Q: What does rev-vdW-DF2 give for PtSe$_{6}$TaTi (Cm) (P = 1 GPa) (remark: doubtful: this method may have relaxed the cell to another structure than the given one)?
A: The density of states within about 0.2 eV of the Fermi level is 0.518 states/eV per atom.

Task: estimate the r2SCAN meta-GGA result for BaGa$_{2}$O$_{7}$P$_{2}$ (R32) (in the BaGa$_{2}$B$_{2}$O$_{7}$ lattice) (remark: doubtful: a control may not isolate what it is meant to, or may not be quite as described).
Answer: hole mass (harmonic mean over directions) 1.810 m_e

Task: estimate the r2SCAN meta-GGA result for Ag$_{2}$Cu$_{2}$InSc$_{2}$Sn (P$\bar{4}$m2).
Answer: bulk modulus 102 GPa

Task: estimate the r2SCAN meta-GGA result for Co$_{4}$CuNi$_{2}$Pt (P4mm).
Answer: density 10.95 g/cm³, mean distance to the nearest neighbour 2.504 Å, lattice constant a 2.529 Å, lattice constant c 14.50 Å and mean distance from the Co site to its first shell of neighbours 2.665 Å

Q: What does DFT (PBEsol) give for I$_{6}$K$_{2}$Ta (Fm$\bar{3}$m)?
A: The formation energy is -1.06 eV per atom.

Task: estimate the SevenNet-l3i5 (machine-learned potential) result for Lu (P6$_{3}$/mmc) (ε = +1.5% along [11$\bar{2}$0], all other strain components zero) (remark: without LO-TO splitting).
Answer: highest zone-center phonon frequency 92 cm⁻¹

Task: estimate the HSE06 hybrid DFT result for BaSrYNbO6 (I-4) (remark: doubtful).
Answer: mean electron effective mass 0.82 electron masses

Q: What does PBEsol+SOC give for RbMoBr6 (No. 166)?
A: The net magnetic moment is 0.12 μB per atom.